Computed values

LAK on r2SCAN geometries gives a Ga atom (neighbours O at 1.88, 1.91, 1.96 and 2.04 Å; H at 1.71 Å; nearest metal Ga at 2.89 Å; 1.71 Å from the defect) at an O vacancy holding one H (charge 0; as H on metal; the missing O was bonded to 3 Ga; nearest metals Ga at 1.7 Å, Ga at 1.9 Å, Ga at 2.1 Å, Ga at 3.4 Å and Ga at 3.5 Å) in amorphous Ga-Zn oxide (Ga:Zn = 5:1) (remark: not checked against measurements; a learned potential made the glass; it may ionize in a larger cell; the isotropic part lacks core polarization; this form is never the stable one in HSE06) an isotropic ⁶⁹Ga hyperfine coupling of 711 MHz, a principal ⁶⁹Ga hyperfine value (smallest in size) of 677 MHz, a principal ⁶⁹Ga hyperfine value (middle in size) of 680 MHz and a principal ⁶⁹Ga hyperfine value (largest in size) of 777 MHz. HSE06 on r2SCAN geometries predicts that a Ga atom (neighbours O at 1.76, 1.83, 1.85 and 1.90 Å; nearest metal Ga at 2.97 Å; 4.24 Å from the defect) at an O vacancy (charge +1; the missing O was bonded to 1 In and 2 Ga; nearest metals Ga at 2.1 Å, In at 2.1 Å, Ga at 2.6 Å, Ga at 2.9 Å and Ga at 3.4 Å) in amorphous oxide of In and Ga in the atomic ratio 1:5 (remark: not checked against measurements; a learned potential made the glass; it may ionize in a larger cell; this method's Ga and In couplings were 30 to 70% too small in two measured radicals; the isotropic part lacks core polarization; this form is never the stable one in HSE06) has an isotropic ⁶⁹Ga hyperfine coupling of 160 MHz, a principal ⁶⁹Ga hyperfine value (smallest in size) of 154 MHz, a principal ⁶⁹Ga hyperfine value (middle in size) of 155 MHz and a principal ⁶⁹Ga hyperfine value (largest in size) of 171 MHz. r2SCAN predicts that a Ga atom (neighbours O at 1.83 and 1.89 Å; H at 1.56 Å; nearest metal Zn at 2.54 Å; 1.56 Å from the defect) with the most spin in its sphere at an O vacancy holding one H (charge 0; as H on metal; the missing O was bonded to 1 Ga and 2 Zn; nearest metals Ga at 1.6 Å, Zn at 1.7 Å, Zn at 2.3 Å, Ga at 3.2 Å and Ga at 3.4 Å) in amorphous oxide of Ga and Zn in the atomic ratio 1:1 (remark: not checked against measurements; a learned potential made the glass; this method's Ga and In couplings were 30 to 70% too small in two measured radicals; the isotropic part lacks core polarization; this form is never the stable one in HSE06) has an isotropic ⁶⁹Ga hyperfine coupling of 636 MHz, a principal ⁶⁹Ga hyperfine value (smallest in size) of 557 MHz, a principal ⁶⁹Ga hyperfine value (middle in size) of 561 MHz and a principal ⁶⁹Ga hyperfine value (largest in size) of 790 MHz. r2SCAN gives a Ga atom (neighbours O at 1.83, 1.91, 1.91, 1.99 and 2.13 Å; H at 2.13 Å; nearest metal Ga at 2.89 Å; 2.13 Å from the defect) at interstitial H (charge 0; as H on metal; nearest metals In at 2.0 Å, Ga at 2.1 Å, Ga at 2.7 Å, Ga at 2.7 Å and In at 2.8 Å) in a-InGaZnO4 (cooling rate 3 K/ps) (remark: a learned potential made the glass; the structure isn't a minimum in HSE06; this method's Ga and In couplings were 30 to 70% too small in two measured radicals; the isotropic part lacks core polarization; this form is never the stable one in HSE06) an isotropic ⁶⁹Ga hyperfine coupling of -79.1 MHz, a principal ⁶⁹Ga hyperfine value (smallest in size) of -74.4 MHz, a principal ⁶⁹Ga hyperfine value (middle in size) of -81.3 MHz and a principal ⁶⁹Ga hyperfine value (largest in size) of -81.6 MHz. r2SCAN gives a Ga atom (neighbours O at 1.82, 1.92 and 1.96 Å; nearest metal Zn at 3.07 Å; 1.81 Å from the defect) with the most spin in its sphere at an O vacancy holding one H (charge 0; as H on metal; the missing O was bonded to 1 In, 1 Ga and 1 Zn; nearest metals Zn at 1.8 Å, Ga at 1.8 Å, In at 2.5 Å, Ga at 3.1 Å and Zn at 3.2 Å) in amorphous indium gallium zinc oxide with an atomic ratio of In:Ga:Zn = 1:3:2 (remark: not checked against measurements; a learned potential made the glass; this method's Ga and In couplings were 30 to 70% too small in two measured radicals; the isotropic part lacks core polarization; this form is never the stable one in HSE06) an isotropic ⁶⁹Ga hyperfine coupling of 2807 MHz, a principal ⁶⁹Ga hyperfine value (smallest in size) of 2736 MHz, a principal ⁶⁹Ga hyperfine value (middle in size) of 2737 MHz and a principal ⁶⁹Ga hyperfine value (largest in size) of 2948 MHz. HSE06 on r2SCAN geometries gives a Ga atom (neighbours O at 1.81, 1.83, 1.86 and 1.96 Å; nearest metal Zn at 2.74 Å; 4.65 Å from the defect) at an O vacancy (charge +1; the missing O was bonded to 3 Ga; nearest metals Ga at 1.8 Å, Ga at 1.9 Å, Ga at 2.7 Å, Ga at 3.4 Å and Zn at 3.4 Å) in amorphous oxide of Ga and Zn in the atomic ratio 2:1 (remark: not checked against measurements; a learned potential made the glass; this method's Ga and In couplings were 30 to 70% too small in two measured radicals; the isotropic part lacks core polarization; this form is never the stable one in HSE06) an isotropic ⁶⁹Ga hyperfine coupling of 98.0 MHz, a principal ⁶⁹Ga hyperfine value (smallest in size) of 95.0 MHz, a principal ⁶⁹Ga hyperfine value (middle in size) of 95.0 MHz and a principal ⁶⁹Ga hyperfine value (largest in size) of 104 MHz. HSE06 on r2SCAN geometries gives a Ga atom (neighbours O at 1.82, 1.83, 1.91 and 2.21 Å; nearest metal Zn at 3.02 Å; 1.85 Å from the defect) at an O vacancy (charge +1; the missing O was bonded to 1 Ga and 2 Zn; nearest metals Zn at 1.8 Å, Ga at 1.8 Å, Ga at 2.8 Å, Zn at 2.9 Å and Zn at 3.4 Å) in amorphous indium gallium zinc oxide with an atomic ratio of In:Ga:Zn = 1:3:6 (remark: not checked against measurements; a learned potential made the glass; it may ionize in a larger cell; this method's Ga and In couplings were 30 to 70% too small in two measured radicals; the isotropic part lacks core polarization; this form is never the stable one in HSE06) an isotropic ⁶⁹Ga hyperfine coupling of 860 MHz, a principal ⁶⁹Ga hyperfine value (smallest in size) of 822 MHz, a principal ⁶⁹Ga hyperfine value (middle in size) of 823 MHz and a principal ⁶⁹Ga hyperfine value (largest in size) of 935 MHz. r2SCAN gives a Ga atom (neighbours O at 1.88, 1.91, 1.93, 1.99 and 1.99 Å; nearest metal In at 2.71 Å; 4.28 Å from the defect) at an O vacancy (charge +1; the missing O was bonded to 3 Ga; nearest metals Ga at 1.7 Å, Ga at 1.9 Å, Ga at 2.6 Å, Ga at 3.4 Å and Zn at 3.4 Å) in amorphous indium gallium zinc oxide with an atomic ratio of In:Ga:Zn = 1:2:1 (remark: not checked against measurements; a learned potential made the glass; this method's Ga and In couplings were 30 to 70% too small in two measured radicals; the isotropic part lacks core polarization; this form is never the stable one in HSE06) an isotropic ⁶⁹Ga hyperfine coupling of 24.1 MHz, a principal ⁶⁹Ga hyperfine value (smallest in size) of 22.2 MHz, a principal ⁶⁹Ga hyperfine value (middle in size) of 22.7 MHz and a principal ⁶⁹Ga hyperfine value (largest in size) of 27.3 MHz. LAK on r2SCAN geometries gives a Ga atom (neighbours O at 1.87, 1.89, 1.89, 1.91 and 2.16 Å; nearest metal Ga at 2.80 Å; 4.59 Å from the defect) at an O vacancy (charge +1; the missing O was bonded to 3 Ga; nearest metals Ga at 1.7 Å, Ga at 2.3 Å, Ga at 3.1 Å, Ga at 3.3 Å and Ga at 3.6 Å) in amorphous Ga2O3 (remark: not checked against measurements; a learned potential made the glass; the isotropic part lacks core polarization; this form is never the stable one in HSE06) an isotropic ⁶⁹Ga hyperfine coupling of 42.9 MHz, a principal ⁶⁹Ga hyperfine value (smallest in size) of 40.9 MHz, a principal ⁶⁹Ga hyperfine value (middle in size) of 41.2 MHz and a principal ⁶⁹Ga hyperfine value (largest in size) of 46.5 MHz. HSE06 on r2SCAN geometries gives a Ga atom (neighbours O at 1.85, 1.86, 1.86 and 2.00 Å; nearest metal In at 3.15 Å; 2.04 Å from the defect) at an O vacancy (charge +1; the missing O was bonded to 3 Ga; nearest metals Ga at 1.8 Å, Ga at 2.0 Å, Ga at 2.2 Å, Zn at 2.9 Å and Ga at 2.9 Å) in amorphous In-Ga-Zn oxide (In:Ga:Zn = 1:4:1) (remark: not checked against measurements; a learned potential made the glass; it may ionize in a larger cell; this method's Ga and In couplings were 30 to 70% too small in two measured radicals; the isotropic part lacks core polarization; this form is never the stable one in HSE06) an isotropic ⁶⁹Ga hyperfine coupling of 153 MHz, a principal ⁶⁹Ga hyperfine value (smallest in size) of 149 MHz, a principal ⁶⁹Ga hyperfine value (middle in size) of 149 MHz and a principal ⁶⁹Ga hyperfine value (largest in size) of 160 MHz.